Relaxed structures from a DFT study of a Si dangling bond (backed by two Si and one O) near the interface of HfO2/SiO2 on Si(001) (model 2)

They can include metastable forms and reference structures, such as a clean host or a free molecule. Learned potentials proposed many of the starting structures, and made any amorphous part.

A reaction's end (ClH4Hf33O130Si122, net moment 1 μB), relaxed in r2SCAN:
290
Lattice="10.8885 0 0 0 10.8885 0 -0.2638 -0.329 39.0348" pbc="T T T"
O 7.893 8.015 0.185
O 2.676 8.104 0.226
O 2.6 2.601 0.343
Si 8.97 9.201 0.548
Si 7.298 1.651 0.607
Si 1.599 6.916 0.562
Si 1.513 1.445 0.727
Si 8.905 3.469 0.697
Si 6.786 6.906 0.669
Si 3.778 9.223 0.718
Si 3.69 3.733 0.777
Si 10.719 8.041 1.715
Si 5.401 2.543 1.836
Si 10.699 2.559 1.933
Si 7.964 5.263 1.901
Si 2.56 5.341 2.04
Si 2.605 10.752 2.032
Si 8.027 10.787 2.02
Si 5.299 8.061 2.056
Si 9.394 6.668 3.186
Si 1.145 9.366 3.249
Si 4.021 1.238 3.3
Si 6.619 3.946 3.309
Si 1.132 3.977 3.309
Si 9.442 1.184 3.371
Si 3.949 6.665 3.383
Si 6.624 9.467 3.374
Si 2.577 2.613 4.609
Si 2.528 8.039 4.65
Si 8.034 8.036 4.607
Si 8.019 2.584 4.65
Si 5.283 5.286 4.713
Si 10.689 5.34 4.66
Si 10.76 10.71 4.71
Si 5.274 10.783 4.747
Si 1.238 1.236 6.002
Si 3.89 3.952 6.048
Si 9.347 3.964 6.024
Si 1.182 6.678 6.019
Si 6.663 6.686 6.004
Si 3.882 9.398 6.038
Si 9.358 9.375 6.04
Si 6.659 1.255 6.053
Si 5.274 2.603 7.391
Si 10.735 2.592 7.358
Si 2.534 5.333 7.399
Si 7.99 5.325 7.383
Si 5.272 8.033 7.372
Si 10.719 8.021 7.391
Si 2.551 10.774 7.398
Si 7.996 10.754 7.398
Si 3.926 1.233 8.746
Si 9.36 1.245 8.74
Si 1.178 3.96 8.75
Si 6.617 3.983 8.745
Si 9.343 6.678 8.748
Si 1.178 9.403 8.736
Si 3.903 6.698 8.766
Si 6.622 9.392 8.756
Si 2.574 2.609 10.084
Si 7.984 2.622 10.093
Si 5.264 5.33 10.12
Si 10.673 5.309 10.104
Si 7.986 8.03 10.121
Si 2.549 8.092 10.128
Si 10.682 10.724 10.087
Si 5.265 10.759 10.116
Si 1.187 1.21 11.357
Si 6.634 1.243 11.445
Si 1.129 6.71 11.415
Si 3.937 3.947 11.482
Si 9.294 3.995 11.501
Si 6.624 6.68 11.497
Si 3.914 9.45 11.536
Si 9.317 9.396 11.506
Si 10.708 2.531 12.679
Si 2.515 5.356 12.715
Si 7.946 -0.099 12.848
Si 2.507 -0.026 12.84
Si 5.323 2.576 12.859
Si 7.917 5.33 12.944
Si 10.669 8.011 12.858
Si 5.305 8.065 12.868
Si 1.142 3.933 13.926
Si 9.382 1.254 14.128
Si 3.861 6.676 14.103
Si 1.17 9.428 14.13
Si 3.87 1.345 14.244
Si 9.271 6.719 14.32
Si 6.596 9.48 14.3
Si 6.599 3.904 14.358
Si 10.495 4.971 15.316
Si 4.809 5.032 15.436
Si 2.736 8.258 15.399
Si 10.543 10.598 15.452
Si 8.328 2.739 15.607
Si 4.892 10.565 15.582
Si 8.219 8.446 15.675
Si 3.531 3.06 15.883
O 3.835 9.359 15.902
O 9.402 3.929 15.955
O 9.435 9.491 15.968
O 0.556 5.465 16.518
H 0.25 0.303 16.672
O 2.109 7.607 16.75
H 5.199 5.543 16.779
O 8.075 1.915 16.998
Cl 1.775 2.716 16.951
O 5.253 0.259 17.076
O 4.669 2.774 17.069
O 7.59 8.224 17.188
Si 1.223 6.503 17.504
Si 4.998 1.548 18.047
O 0 7.273 18.218
Si 7.863 1.329 18.503
O 2.162 5.629 18.506
O 7.911 10.585 18.47
Si 7.666 8.998 18.619
O 6.346 1.751 18.917
O 3.758 1.455 19.127
O 3.977 7.365 19.076
O 4.14 9.896 19.39
O 8.934 1.951 19.53
O 8.883 8.389 19.517
O 6.359 8.567 19.495
Si 10.403 7.809 19.646
Si 3.123 6.133 19.695
Si 4.792 8.508 19.872
Si 3.703 0.295 20.233
O 4.222 5.103 20.25
O 0.629 8.723 20.307
O 10.643 3.765 20.605
O 10.077 6.507 20.611
Si 9.815 2.37 20.846
O 6.836 5.77 20.772
O 2.093 6.522 20.919
O 2.303 -0.13 20.975
O -0.036 1.113 21.092
Si 5.468 5.079 21.289
O 4.313 8.336 21.431
O 4.672 0.622 21.47
O 5.63 3.531 21.687
Hf 8.338 6.665 21.692
Hf 2.029 8.465 21.74
O 7.09 10.44 21.728
Hf 0.355 5.217 21.872
Si 1.134 0.505 22.001
O 8.865 2.449 22.17
O 9.205 8.599 22.261
Si 5.786 0.186 22.511
O 6.911 7.926 22.643
Si 7.8 9.323 22.681
O 0.787 9.963 22.736
O 9.259 5.404 22.829
O 5.136 5.734 22.799
O 1.774 1.531 23.021
O 0.654 7.322 23.003
O 0.084 3.686 23.109
O 2.133 5 23.171
O 6.158 1.463 23.454
O 3.004 8.161 23.544
Hf 5.478 3.491 23.625
Hf 5.005 7.686 23.632
O 5.483 9.952 23.679
Hf 9.185 3.315 23.927
Hf 10.447 8.837 24.07
O 8.224 10.029 24.077
Hf 1.705 3.173 24.172
O 3.763 2.771 24.343
O 7.263 3.967 24.285
Hf 2.037 6.545 24.508
O 9.021 7.704 25.008
Hf 6.758 0.345 25.227
O -0.051 2.393 25.243
O 3.9 6.512 25.195
O 8.336 1.834 25.262
O 6.225 7.47 25.296
O 0.72 5.207 25.383
O 0.142 10.241 25.448
O 0.728 7.813 25.647
O 5.29 4.316 25.894
O 9.166 4.461 25.926
Hf 10.035 6.317 26.146
O 5.907 1.899 26.153
O 2.128 3.326 26.182
Hf 9.866 0.815 26.297
Hf 3.994 2.665 26.448
Hf 7.246 3.561 26.409
O 5.776 9.984 26.443
Hf 7.552 8.522 26.475
O 8.275 10.451 26.552
Hf 5.236 6.234 26.771
Hf 0.287 3.688 27.043
O 3.379 0.866 27.21
Hf 1.273 9.436 27.189
O 3.15 8.704 27.289
O 6.93 5.204 27.539
O 9.01 7.518 27.506
O 9.768 2.315 27.693
O 0.094 0.035 27.909
O -0.109 5.532 27.894
O 6.298 7.733 27.865
Hf 4.567 10.053 28.137
O 3.874 6.09 28.246
O 7.279 2.763 28.317
O 3.907 3.361 28.355
O 1.16 2.666 28.535
O 0.8 8.029 28.514
O 6.509 10.053 29.098
Hf 2.88 1.704 29.166
Hf 2.778 7.597 29.249
O 2.39 10.189 29.184
Hf 9.967 7.101 29.313
O 4.677 0.796 29.398
Hf 10.521 1.358 29.459
Hf 7.208 4.46 29.535
O 8.643 0.708 29.636
Hf 6.646 1.238 29.577
O 4.468 8.552 29.665
O 8.917 5.412 29.758
Hf 6.419 8.06 29.917
Hf 4.145 4.648 30.013
O 5.947 5.968 29.998
O 8.556 8.36 30.107
O 5.703 3.142 30.279
O 1.468 1.216 30.525
O 2.727 5.939 30.51
O 2.938 3.153 30.827
O 10.523 10.396 30.8
O 10.501 2.826 31.045
O -0.13 6.425 31.021
O 1.906 8.186 31.057
Hf 1.654 10.154 31.184
Hf 8.544 10.261 31.242
O 7.884 3.777 31.385
O 7.052 1.071 31.516
Hf 9.728 4.698 31.584
O 6.78 9.177 31.679
Hf 1.395 2.686 32.032
O 4.964 4.682 32.149
O 3.4 10.396 32.053
Hf 1.587 6.508 32.249
Hf 6.185 2.83 32.334
O 0.835 4.561 32.489
O 5.421 7.373 32.562
O 1.133 0.698 32.92
O 4.748 1.576 32.93
Si 4.775 5.97 33.148
Si 6.195 8.697 33.124
O 8.869 10.319 33.215
Si 4.21 0.111 33.301
O 9.016 5.387 33.279
O 3.214 6.228 33.362
O 0.602 7.606 33.571
O 5.295 9.875 33.766
O 6.614 3.317 34.191
O 7.42 8.397 34.153
Si 1.674 0.893 34.433
O 1.601 2.593 34.382
O 5.643 5.755 34.483
O 3.161 0.316 34.567
Si 8.555 9.516 34.586
Si 9.259 5.147 34.845
O 10.201 3.809 34.981
Si 0.055 7.647 35.075
Si 6.427 4.539 35.208
O 9.923 8.901 35.22
Si 0.81 3.559 35.514
O 10.065 6.361 35.511
O 0.75 0.386 35.645
O 1.641 4.897 35.742
O 7.902 4.988 35.7
O 7.889 10.384 35.803
O 1.35 7.553 36.084
O 5.502 4.254 36.503
Si 1.931 6.171 36.723
O 0.726 2.663 36.856
O 3.547 6.184 36.911
Si 0.207 1.129 36.991
O 9.494 1.095 37.071
Si 8.319 -0.008 37.276
Si 4.673 5.181 37.531
O 7.084 0.697 38.086
O 1.132 5.89 38.125
O 8.953 9.666 38.17
O 0.809 0.456 38.325
H 9.015 3.53 38.346
O 3.899 4.113 38.443
O 5.729 6.062 38.38
H 4.144 9.5 38.551

A reaction's end (ClH4Hf33O130Si122, net moment 1 μB), relaxed in r2SCAN:
290
Lattice="10.8885 0 0 0 10.8885 0 -0.2638 -0.329 39.0348" pbc="T T T"
O 7.944 7.987 0.183
O 2.735 8.068 0.24
O 2.656 2.575 0.339
Si 9.016 9.177 0.543
Si 7.346 1.629 0.621
Si 1.646 6.891 0.575
Si 1.565 1.423 0.723
Si 8.963 3.44 0.704
Si 6.833 6.881 0.665
Si 3.838 9.19 0.722
Si 3.738 3.713 0.781
Si 10.77 8.021 1.717
Si 5.454 2.524 1.839
Si 10.761 2.533 1.943
Si 8.019 5.238 1.895
Si 2.663 10.727 2.024
Si 8.084 10.76 2.026
Si 2.61 5.313 2.052
Si 5.36 8.034 2.066
Si 9.454 6.639 3.186
Si 1.21 9.337 3.246
Si 4.082 1.206 3.298
Si 1.197 3.943 3.328
Si 6.684 3.918 3.308
Si 9.508 1.15 3.375
Si 4.012 6.631 3.388
Si 6.689 9.436 3.385
Si 2.652 2.576 4.621
Si 8.086 2.554 4.649
Si 2.593 8.009 4.649
Si 8.103 8.004 4.615
Si 5.354 5.252 4.714
Si 10.752 5.314 4.667
Si 10.831 10.676 4.711
Si 5.338 10.756 4.751
Si 1.313 1.193 6.006
Si 9.416 3.929 6.027
Si 1.254 6.65 6.024
Si 6.736 6.645 6.007
Si 9.437 9.339 6.045
Si 3.95 9.363 6.04
Si 6.731 1.225 6.053
Si 3.976 3.914 6.056
Si 10.815 2.555 7.35
Si 5.369 2.574 7.411
Si 2.614 5.295 7.392
Si 8.066 5.289 7.393
Si 5.343 7.991 7.364
Si 10.799 7.991 7.406
Si 2.622 10.73 7.41
Si 8.074 10.724 7.392
Si 4.005 1.197 8.74
Si 9.446 1.209 8.732
Si 1.262 3.919 8.737
Si 6.704 9.344 8.733
Si 6.72 3.948 8.783
Si 9.43 6.635 8.754
Si 3.982 6.651 8.764
Si 1.257 9.363 8.77
Si 2.652 2.573 10.075
Si 8.126 2.595 10.119
Si 5.341 5.298 10.138
Si 10.772 5.262 10.101
Si 2.628 8.019 10.144
Si 8.067 7.992 10.108
Si 5.35 10.708 10.081
Si 10.75 10.703 10.106
Si 1.259 1.2 11.367
Si 6.74 1.186 11.384
Si 3.997 3.91 11.485
Si 1.219 6.627 11.452
Si 6.722 6.649 11.499
Si 4.012 9.389 11.502
Si 9.387 9.35 11.507
Si 9.465 3.952 11.558
Si 2.589 -0.094 12.764
Si 0.024 2.541 12.813
Si 5.422 2.506 12.766
Si 2.586 5.281 12.796
Si 8.01 10.749 12.833
Si 8.038 5.298 12.927
Si 10.724 7.946 12.854
Si 5.412 8.05 12.867
Si 9.462 1.216 14.094
Si 3.955 1.27 14.118
Si 4 6.637 14.091
Si 1.279 9.349 14.075
Si 6.709 3.819 14.243
Si 1.366 3.866 14.259
Si 6.647 9.495 14.33
Si 9.336 6.694 14.361
Si 4.952 4.917 15.324
Si 10.615 10.518 15.339
Si 10.526 4.942 15.402
Si 2.813 8.171 15.379
Si 3.384 3.137 15.462
Si 8.36 2.673 15.553
Si 4.865 10.558 15.567
Si 8.257 8.456 15.696
O 9.378 3.897 15.903
O 3.863 9.306 15.924
O 9.522 9.469 15.981
O 2.081 7.463 16.644
H 5.268 5.287 16.734
H 0.41 0.911 16.845
O 0.411 5.357 16.751
O 8.053 1.888 16.946
O 5.052 0.411 17.016
O 3.862 2.757 17.015
O 7.568 8.326 17.192
Si 1.18 6.488 17.547
Cl 0.744 1.916 17.69
Si 4.671 1.705 17.938
O 0.029 7.386 18.231
Si 7.625 1.463 18.456
O 7.579 10.713 18.515
O 6.109 2.077 18.624
O 2.133 5.648 18.56
Si 7.582 9.102 18.628
O 3.878 7.469 19.105
O 3.625 1.527 19.188
O 8.896 8.613 19.446
O 4.183 9.991 19.437
O 6.328 8.534 19.517
O 8.653 2.037 19.569
Si 10.35 7.915 19.636
Si 3.072 6.208 19.736
Si 4.758 8.565 19.906
Si 3.642 0.357 20.271
O 4.189 5.194 20.272
O 0.578 8.794 20.335
O 10.482 3.817 20.592
O 9.971 6.602 20.582
Si 9.657 2.41 20.822
O 6.797 5.807 20.796
O 2.025 6.585 20.945
O 2.228 -0.099 20.972
O 10.723 1.157 21.039
Si 5.425 5.131 21.313
O 4.577 0.702 21.53
O 4.27 8.388 21.462
O 5.569 3.579 21.698
Hf 8.275 6.716 21.727
O 6.992 10.483 21.729
Hf 0.264 5.257 21.845
Hf 1.961 8.532 21.762
Si 1.02 0.562 21.95
O 8.777 2.477 22.196
O 9.131 8.655 22.243
Si 5.709 0.239 22.54
O 6.847 7.981 22.668
Si 7.734 9.381 22.676
O 0.689 10.036 22.728
O 9.214 5.458 22.843
O 5.091 5.782 22.822
O 1.676 1.604 22.95
O 0.582 7.383 23.008
O 0.017 3.732 23.088
O 2.059 5.045 23.153
O 6.114 1.51 23.476
Hf 5.422 3.529 23.637
Hf 4.94 7.734 23.648
O 2.938 8.219 23.565
O 5.423 10.006 23.713
Hf 9.133 3.349 23.937
Hf 1.643 3.214 24.146
Hf 10.377 8.891 24.068
O 8.186 10.096 24.059
O 3.701 2.791 24.329
O 7.213 4.006 24.292
Hf 1.97 6.584 24.499
O 8.958 7.752 25.013
Hf 6.715 0.38 25.238
O -0.105 2.43 25.23
O 3.833 6.545 25.195
O 8.285 1.872 25.281
O 6.164 7.508 25.31
O 0.659 5.243 25.372
O 0.104 10.28 25.446
O 0.668 7.851 25.652
O 5.228 4.343 25.88
O 9.113 4.496 25.939
Hf 9.979 6.355 26.144
O 5.852 1.929 26.166
O 2.074 3.363 26.164
Hf 9.825 0.848 26.298
Hf 3.931 2.684 26.438
Hf 7.189 3.591 26.409
Hf 7.492 8.551 26.497
O 5.74 10.013 26.459
O 8.238 10.475 26.548
Hf 5.177 6.259 26.767
Hf 0.245 3.724 27.041
O 3.32 0.887 27.201
Hf 1.236 9.463 27.181
O 3.111 8.722 27.295
O 6.864 5.228 27.541
O 8.957 7.54 27.516
O 9.739 2.342 27.695
O 0.062 0.063 27.905
O -0.143 5.571 27.887
O 6.238 7.753 27.878
Hf 4.528 10.068 28.148
O 3.826 6.106 28.247
O 7.256 2.789 28.315
O 3.866 3.38 28.346
O 1.127 2.699 28.532
O 0.76 8.065 28.517
O 6.472 10.067 29.107
Hf 2.84 1.72 29.157
Hf 2.737 7.613 29.248
O 2.366 10.224 29.186
Hf 9.934 7.126 29.315
O 4.648 0.826 29.38
Hf 10.488 1.382 29.455
Hf 7.176 4.483 29.534
O 8.614 0.72 29.622
Hf 6.619 1.258 29.568
O 4.425 8.569 29.676
O 8.887 5.432 29.754
Hf 6.375 8.075 29.933
Hf 4.111 4.66 30.007
O 5.908 5.984 30.003
O 8.518 8.376 30.113
O 5.674 3.159 30.273
O 1.432 1.238 30.522
O 2.697 5.954 30.51
O 2.91 3.167 30.827
O 10.494 10.414 30.796
O 10.469 2.845 31.048
O -0.159 6.445 31.021
O 1.87 8.206 31.056
Hf 1.627 10.176 31.182
Hf 8.516 10.279 31.237
O 7.854 3.804 31.384
O 7.032 1.092 31.506
Hf 9.701 4.717 31.582
O 6.75 9.204 31.685
Hf 1.367 2.702 32.031
O 3.378 10.411 32.048
O 4.936 4.691 32.149
Hf 1.565 6.522 32.247
Hf 6.161 2.845 32.328
O 0.812 4.577 32.487
O 5.417 7.38 32.553
O 1.112 0.71 32.916
O 4.737 1.581 32.932
Si 4.758 5.981 33.144
Si 6.179 8.708 33.129
O 8.856 10.325 33.212
Si 4.191 0.118 33.298
O 9.01 5.396 33.287
O 3.199 6.253 33.355
O 0.594 7.612 33.583
O 5.267 9.875 33.772
O 6.609 3.33 34.181
O 7.405 8.409 34.154
Si 1.658 0.902 34.428
O 1.586 2.602 34.378
O 5.628 5.765 34.479
O 3.143 0.325 34.563
Si 8.55 9.521 34.583
Si 9.254 5.155 34.853
O 10.194 3.816 34.998
Si 0.051 7.65 35.087
Si 6.42 4.55 35.199
O 9.916 8.903 35.22
Si 0.806 3.564 35.52
O 10.061 6.364 35.524
O 0.741 0.39 35.641
O 1.643 4.9 35.744
O 7.891 5 35.699
O 7.897 10.388 35.808
O 1.349 7.551 36.096
O 5.501 4.254 36.495
Si 1.941 6.17 36.728
O 0.734 2.664 36.861
O 3.558 6.182 36.915
Si 0.221 1.127 36.998
O 9.509 1.087 37.092
Si 8.34 -0.024 37.283
Si 4.689 5.183 37.533
O 7.108 0.672 38.104
O 1.156 5.878 38.136
O 8.984 9.645 38.163
O 0.842 0.45 38.32
H 9.077 3.502 38.355
O 5.756 6.058 38.377
O 3.928 4.114 38.454
H 4.205 9.457 38.551

A reaction's end (ClH4Hf33O130Si122, net moment 1 μB), relaxed in r2SCAN:
290
Lattice="10.8885 0 0 0 10.8885 0 -0.2638 -0.329 39.0348" pbc="T T T"
O 7.939 7.999 0.181
O 2.729 8.082 0.236
O 2.65 2.586 0.338
Si 9.011 9.188 0.543
Si 7.34 1.641 0.616
Si 1.642 6.903 0.571
Si 1.559 1.435 0.724
Si 8.957 3.454 0.7
Si 6.828 6.893 0.664
Si 3.83 9.205 0.72
Si 3.732 3.723 0.78
Si 10.765 8.034 1.716
Si 5.449 2.535 1.837
Si 10.754 2.548 1.94
Si 8.014 5.251 1.896
Si 2.605 5.326 2.049
Si 2.657 10.74 2.026
Si 8.076 10.773 2.022
Si 5.353 8.048 2.062
Si 9.448 6.654 3.186
Si 1.201 9.352 3.247
Si 4.076 1.22 3.299
Si 6.677 3.932 3.307
Si 1.19 3.959 3.325
Si 9.498 1.166 3.369
Si 4.006 6.646 3.384
Si 6.682 9.451 3.382
Si 2.645 2.593 4.62
Si 8.079 2.568 4.647
Si 2.587 8.023 4.646
Si 8.097 8.021 4.614
Si 5.346 5.268 4.712
Si 10.747 5.329 4.667
Si 10.819 10.696 4.707
Si 5.332 10.77 4.75
Si 1.3 1.212 6.002
Si 9.409 3.943 6.024
Si 1.25 6.665 6.024
Si 6.728 6.662 6.004
Si 3.942 9.376 6.038
Si 9.428 9.361 6.044
Si 6.725 1.24 6.053
Si 3.968 3.932 6.056
Si 5.36 2.591 7.408
Si 10.808 2.577 7.355
Si 2.609 5.314 7.397
Si 8.059 5.304 7.387
Si 5.335 8.006 7.366
Si 10.794 8.012 7.4
Si 2.607 10.744 7.399
Si 8.065 10.743 7.397
Si 3.985 1.212 8.724
Si 9.441 1.229 8.737
Si 1.251 3.947 8.747
Si 9.422 6.657 8.741
Si 6.691 9.363 8.737
Si 6.713 3.965 8.778
Si 3.979 6.668 8.772
Si 1.252 9.378 8.77
Si 2.643 2.586 10.069
Si 8.12 2.621 10.12
Si 5.342 5.312 10.143
Si 10.764 5.307 10.106
Si 8.061 8.003 10.101
Si 5.318 10.726 10.072
Si 10.744 10.717 10.106
Si 2.624 8.039 10.153
Si 1.255 1.212 11.364
Si 6.715 1.204 11.354
Si 3.994 3.916 11.477
Si 1.21 6.667 11.474
Si 6.728 6.664 11.505
Si 4 9.409 11.521
Si 9.384 9.353 11.5
Si 9.456 3.993 11.557
Si 2.571 -0.072 12.79
Si 5.425 2.521 12.765
Si 0.009 2.564 12.786
Si 2.582 5.287 12.781
Si 7.971 10.742 12.78
Si 10.729 7.997 12.897
Si 5.419 8.064 12.873
Si 8.046 5.336 12.958
Si 9.347 1.284 13.946
Si 3.966 1.274 14.119
Si 3.997 6.64 14.07
Si 1.249 9.417 14.146
Si 6.703 3.841 14.249
Si 1.36 3.87 14.24
Si 6.666 9.512 14.333
Si 9.36 6.734 14.407
Si 4.936 4.929 15.33
Si 10.532 4.93 15.41
Si 2.806 8.16 15.367
Si 8.347 2.656 15.534
Si 3.381 3.137 15.455
Si 4.864 10.543 15.566
Si 8.319 8.548 15.714
H 10.769 1.013 15.886
O 9.409 3.845 15.884
O 3.888 9.268 15.916
Si 0.048 10.431 15.885
O 9.521 9.627 16.049
O 2.08 7.376 16.596
H 5.243 5.297 16.742
O 0.423 5.272 16.781
O 8.061 1.865 16.932
O 5.038 0.402 17.015
O 3.797 2.728 17.02
O 7.587 8.361 17.184
Si 1.195 6.429 17.544
Cl 1.086 10.292 17.68
Si 4.65 1.695 17.932
O 0.037 7.313 18.238
Si 7.618 1.462 18.446
O 7.565 10.716 18.542
O 6.099 2.083 18.598
O 2.165 5.617 18.561
Si 7.594 9.104 18.635
O 3.879 7.467 19.11
O 3.611 1.509 19.189
O 8.921 8.61 19.429
O 4.225 9.986 19.449
O 8.664 2.041 19.547
O 6.348 8.506 19.519
Si 10.357 7.881 19.628
Si 3.089 6.194 19.738
Si 4.778 8.55 19.912
Si 3.651 0.341 20.276
O 4.215 5.188 20.268
O 0.583 8.743 20.351
O 10.488 3.805 20.586
O 9.961 6.581 20.588
Si 9.662 2.4 20.814
O 6.816 5.787 20.807
O 2.039 6.558 20.948
O 2.234 -0.129 20.965
O 10.738 1.147 21.011
Si 5.441 5.116 21.318
O 4.574 0.7 21.54
O 4.284 8.368 21.467
O 5.577 3.562 21.7
Hf 8.283 6.697 21.75
O 6.987 10.467 21.73
Hf 0.272 5.24 21.845
Hf 1.97 8.509 21.762
Si 1.024 0.543 21.937
O 8.786 2.456 22.189
O 9.132 8.642 22.242
Si 5.709 0.226 22.544
O 6.851 7.967 22.675
Si 7.735 9.368 22.677
O 0.687 10.021 22.719
O 5.101 5.765 22.826
O 1.681 1.585 22.936
O 9.228 5.435 22.859
O 0.588 7.364 23.009
O 0.027 3.707 23.079
O 2.066 5.025 23.157
O 6.12 1.496 23.478
Hf 5.426 3.515 23.64
O 2.942 8.201 23.568
Hf 4.944 7.719 23.651
O 5.422 9.993 23.716
Hf 9.142 3.332 23.933
Hf 1.65 3.191 24.14
Hf 10.384 8.877 24.066
O 8.187 10.086 24.057
O 3.707 2.768 24.328
O 7.221 3.989 24.289
Hf 1.974 6.565 24.502
O 8.962 7.739 25.008
Hf 6.719 0.367 25.24
O -0.098 2.413 25.224
O 3.838 6.529 25.197
O 8.291 1.858 25.28
O 6.169 7.492 25.312
O 0.659 5.228 25.37
O 0.11 10.265 25.443
O 0.672 7.835 25.651
O 5.234 4.329 25.877
O 9.118 4.478 25.936
Hf 9.981 6.34 26.14
O 5.858 1.915 26.169
O 2.079 3.349 26.159
Hf 9.83 0.833 26.296
Hf 3.935 2.671 26.438
Hf 7.196 3.577 26.408
Hf 7.495 8.538 26.497
O 5.744 9.999 26.46
O 8.243 10.461 26.547
Hf 5.182 6.245 26.768
Hf 0.25 3.711 27.036
O 3.325 0.874 27.201
Hf 1.24 9.449 27.179
O 3.114 8.711 27.295
O 6.87 5.214 27.539
O 8.961 7.527 27.512
O 9.743 2.329 27.69
O 0.066 0.05 27.903
O -0.14 5.557 27.883
O 6.244 7.74 27.879
Hf 4.532 10.057 28.149
O 3.829 6.095 28.247
O 7.26 2.778 28.316
O 3.87 3.368 28.345
O 1.131 2.686 28.529
O 0.764 8.053 28.517
O 6.476 10.056 29.108
Hf 2.843 1.708 29.158
Hf 2.74 7.602 29.248
O 2.37 10.215 29.187
Hf 9.936 7.115 29.312
O 4.651 0.816 29.38
Hf 10.492 1.372 29.453
Hf 7.179 4.472 29.533
O 8.618 0.711 29.621
Hf 6.622 1.248 29.568
O 4.428 8.558 29.676
O 8.89 5.422 29.752
Hf 6.379 8.064 29.935
Hf 4.114 4.65 30.007
O 5.911 5.973 30.001
O 8.521 8.365 30.111
O 5.677 3.149 30.273
O 1.434 1.229 30.522
O 2.7 5.944 30.51
O 2.913 3.157 30.826
O 10.497 10.404 30.794
O 10.472 2.836 31.044
O -0.155 6.435 31.018
O 1.874 8.197 31.055
Hf 1.63 10.166 31.183
Hf 8.519 10.27 31.236
O 7.857 3.795 31.384
O 7.036 1.084 31.505
Hf 9.704 4.709 31.58
O 6.754 9.196 31.684
Hf 1.368 2.694 32.03
O 3.379 10.403 32.049
O 4.939 4.682 32.148
Hf 1.567 6.514 32.246
Hf 6.165 2.837 32.329
O 0.814 4.569 32.485
O 5.422 7.372 32.55
O 1.114 0.705 32.917
O 4.741 1.572 32.931
Si 4.761 5.975 33.141
Si 6.182 8.701 33.128
O 8.857 10.322 33.21
Si 4.193 0.111 33.299
O 9.011 5.392 33.283
O 3.202 6.248 33.353
O 0.594 7.61 33.577
O 5.268 9.867 33.771
O 6.608 3.325 34.182
O 7.408 8.405 34.155
Si 1.661 0.899 34.429
O 1.59 2.599 34.377
O 5.631 5.76 34.476
O 3.146 0.32 34.563
Si 8.551 9.52 34.583
Si 9.256 5.152 34.849
O 10.198 3.814 34.993
Si 0.052 7.649 35.082
Si 6.422 4.546 35.199
O 9.918 8.902 35.218
Si 0.81 3.564 35.517
O 10.062 6.363 35.52
O 0.744 0.39 35.644
O 1.645 4.901 35.742
O 7.894 4.996 35.696
O 7.897 10.389 35.805
O 1.35 7.553 36.089
O 5.503 4.257 36.497
Si 1.942 6.173 36.725
O 0.737 2.666 36.859
O 3.559 6.187 36.91
Si 0.22 1.131 36.997
O 9.508 1.094 37.085
Si 8.338 -0.016 37.28
Si 4.689 5.188 37.532
O 7.106 0.683 38.097
O 1.156 5.886 38.133
O 8.981 9.655 38.162
O 0.837 0.456 38.323
H 9.069 3.517 38.351
O 5.755 6.065 38.376
O 3.925 4.121 38.452
H 4.195 9.475 38.55
